First-principles data

Cu2ScGaO4 (P-3m1) by PBEsol => min. optical phonon freq. at Γ (imag. as negative) 50.46 cm-1, mean electronic dielectric constant ε_∞ 6.064, mean long-wavelength refractive index 2.463
TaWMo2P4 (Cm) by SevenNet-0 (machine-learned potential) => min. optical phonon freq. at Γ (imag. as negative) 38.63 cm-1
PdZnO2 (Pmna) by PBE => min. optical phonon freq. at Γ (imag. as negative) -36.80 cm-1
Ga2Zn (P4/mmm) by PET-OMat-S (machine-learned potential) => min. optical phonon freq. at Γ (imag. as negative) 20.13 cm-1
B32 CdLi by LDA => min. optical phonon freq. at Γ (imag. as negative) 132.0 cm-1
InTlMg2 (F-43m) by PET-OMat-S (machine-learned potential) => min. optical phonon freq. at Γ (imag. as negative) 70.55 cm-1
Cd8STe7 (Pmmm) by PET-OMAD-S (machine-learned potential) => min. optical phonon freq. at Γ (imag. as negative) -31.04 cm-1
NiIr5Ge3Si3 (Imm2) by SevenNet-l3i5 (machine-learned potential) => min. optical phonon freq. at Γ (imag. as negative) -34.31 cm-1
Bi2PbTe4 (I-4m2) by GFN1-xTB (tight binding) => min. optical phonon freq. at Γ (imag. as negative) -94.16 cm-1
B2 MoW (Pm-3m), -4.5% uniaxial deformation along [111], cell otherwise fixed by PBE => min. optical phonon freq. at Γ (imag. as negative) 188.7 cm-1
ScB5N6 (P-62m) by PET-OMat-S+D3(BJ) (machine-learned potential) => min. optical phonon freq. at Γ (imag. as negative) -337.9 cm-1
WZ InP, under uniaxial strain of -1.6% in the [1-100] direction by PBE => min. optical phonon freq. at Γ (imag. as negative) 46.73 cm-1
MoWS4 (P-6m2), under uniaxial strain of +1.5% in the [0001] direction by LDA => min. optical phonon freq. at Γ (imag. as negative) 28.94 cm-1
BSb, isolated sheet by RPBE => min. optical phonon freq. at Γ (imag. as negative) 61.10 cm-1
BiTaSc2O8 (I-4) by PET-MAD-S 1.6 (machine-learned potential) => min. optical phonon freq. at Γ (imag. as negative) -50.54 cm-1
In5PAs4 (I-4) by PBEsol => min. optical phonon freq. at Γ (imag. as negative) 58.75 cm-1
ZnCdSrAs2 (P3m1), (0001) in-plane biaxial strain of +1% by PBEsol => min. optical phonon freq. at Γ (imag. as negative) 55.14 cm-1
In2SrP2 (P63/mmc) by PBEsol => min. optical phonon freq. at Γ (imag. as negative) 34.89 cm-1
HgCaBr3 (R3c) by PET-MAD-S 1.6 (machine-learned potential) => min. optical phonon freq. at Γ (imag. as negative) -86.94 cm-1
Sn3Ga3CaSr2H3 (R3), with the lattice vectors of Sr2CaGa3Ge3H3 by PBEsol => min. optical phonon freq. at Γ (imag. as negative) 72.36 cm-1
Sn3MoS8 (R-3m) by PET-OMat-S (machine-learned potential) (remark: not the ground state) => min. optical phonon freq. at Γ (imag. as negative) 49.90 cm-1
Ga4Sb3N (P-43m) by PET-OMat-S (machine-learned potential) => min. optical phonon freq. at Γ (imag. as negative) 67.63 cm-1
GaInP2 (P-4m2), with the lattice vectors of InGaAs2 by PET-OMAD-S (machine-learned potential) => min. optical phonon freq. at Γ (imag. as negative) 81.31 cm-1
PtZrSi (F-43m) by PBEsol => min. optical phonon freq. at Γ (imag. as negative) 213.7 cm-1, mean electronic dielectric constant ε_∞ 16.15, mean long-wavelength refractive index 4.019, refractive index difference n_e − n_o 0.000
Zr4Hf3N7 (Immm) by PET-MAD-S 1.6 (machine-learned potential) => min. optical phonon freq. at Γ (imag. as negative) 75.15 cm-1
Cd2SeS (P-4m2), under uniaxial strain of +2% in the [100] direction by PBEsol => min. optical phonon freq. at Γ (imag. as negative) 45.88 cm-1
RuS2 (Pa-3), with the lattice vectors of RuSe2 by PET-OMat-S (machine-learned potential) => min. optical phonon freq. at Γ (imag. as negative) 121.2 cm-1
PtCo6Fe (P4/mmm) by PET-OMat-S (machine-learned potential) => min. optical phonon freq. at Γ (imag. as negative) 117.7 cm-1
W3Ta3N4 (P4mm) by PBEsol => min. optical phonon freq. at Γ (imag. as negative) 74.32 cm-1
AlN (Fm-3m), (110) in-plane biaxial strain of -4.5% by LAK => min. optical phonon freq. at Γ (imag. as negative) 519.6 cm-1
full-Heusler NbFe2Al (Fm-3m) by PBEsol => min. optical phonon freq. at Γ (imag. as negative) 234.6 cm-1
HfWO4 (P4/mmm) by PBE => min. optical phonon freq. at Γ (imag. as negative) 49.53 cm-1